Q: What does r²SCAN give for Ca1 Mo2 O8 Sr1 (I-4m2, #119)?
A: The powder d is 0.21 pm/V, the largest d with pump and harmonic polarised alike is 0.28 pm/V and the Miller ratio is 0.022 pm/V.

Task: estimate the r²SCAN result for Na2AgAs (Cmcm).
Answer: powder d 0.00 pm/V and largest d with pump and harmonic polarised alike 0.00 pm/V